formula  case  method  remark  result
AlH(CH3)2 adsorbed on Al/Ru-terminated RuAl(110)  -  r2SCAN+rVV10//rev-vdW-DF2  the same calculation in rev-vdW-DF2 missed its lab check on binding energies; some starts fell apart, so it may be short-lived; the slab's lower magnetic state isn't used  harmonic free energy of adsorption at 10 Pa and 200 °C -1.84 eV; harmonic free energy of adsorption at 10 Pa and 300 °C -1.58 eV; harmonic free energy of adsorption at 10 Pa and 400 °C -1.31 eV
bare TiN(100)  surface N atom (bonded to 5 Ti, and to B of the adsorbate; 0.1 Å below the adsorbate-free surface's top heavy atom) beside the adsorbed product of the step BH3 → BH2* + H*, coverage 0.86 per nm²  r2SCAN ΔSCF on r2SCAN+rVV10 geometries  its lab check passed, but had no case like this; the product may have lower forms  N 1s core-level binding energy relative to E_F (calibrated against one experimental peak) 397.83 eV; N 1s binding energy shift relative to the substrate peak 0.61 eV; initial-state contribution to the N 1s core-level shift relative to the substrate peak 0.33 eV; core-hole screening contribution to the N 1s BE shift relative to the substrate signal 0.28 eV
H diffusion along the coincidence interface of Rh(111) with TiN(001)  periodic interface cell with 16:11 surface cells, 4.3° between the lattices, TiN strain 2.4% × -0.8%  DFT-r2SCAN  this method missed its lab check; an idealized interface  segregation energy relative to the most stable site in bulk Rh (negative = favourable) -0.24 eV
reaction Si2H6* → 2 SiH3* on Rh(111) precovered with 2.5 Me-amd per nm²  1.57 nm² cell, Me-amd: N,N'-dimethylacetamidinate  optB88-vdW//rev-vdW-DF2  not checked against measurements; it may split as it lands; a bond is so stretched that an adsorbate may be little more than its pieces  ΔE_r (each adsorbed species calculated separately) -4.01 eV